{"compound": "inverse spinel NiFe2O4", "space_group": "Imma, No. 74", "method": "Meep, on r2SCAN+U with the gap of HSE06", "wire-grid extinction ratio at 193 nm [dB]": 28.6, "wire-grid transmittance at 193 nm [%]": 28}
{"compound": "Ca6VO8 (calcium vanadium oxide)", "space_group": "Fm-3m, No. 225", "method": "Meep, on r2SCAN+U with the gap of HSE06", "wire-grid extinction ratio at 193 nm [dB]": 7.9, "wire-grid transmittance at 193 nm [%]": 62}
{"compound": "KVO2(SO4)", "space_group": "P21/c, No. 14", "method": "Meep, on r2SCAN+U with the gap of HSE06", "wire-grid extinction ratio at 193 nm [dB]": 15.4, "wire-grid transmittance at 193 nm [%]": 43}
{"compound": "Sc2GeO5", "space_group": "C2/c, No. 15", "method": "Meep, on r2SCAN+rVV10 with the gap of HSE06", "wire-grid extinction ratio at 193 nm [dB]": 3.7, "wire-grid transmittance at 193 nm [%]": 72}